First-principles data

The 193Ir Mössbauer spectrum of Ir4Y3Ge13 (Pm-3n) was studied in r2SCAN meta-GGA, where its ΔEQ(Ir) equals 0.91 mm/s, its electric field gradient (EFG) Vzz at iridium nuclei equals 5.92 ×10²¹ V/m² and its electric field gradient asymmetry η at the iridium nucleus equals 0.00. A Si dopant on a vanadium site in V3IrO9 (C2/c) (site 8f at 0.12 0.1 0.18, in the growth that favours it most) was studied in r2SCAN with HSE06 band edges (remark: further charges may be stable), where its defect formation energy at the valence band maximum (q = 0) equals 1.67 eV and its defect formation energy at the valence band maximum (q = -1) equals 2.13 eV.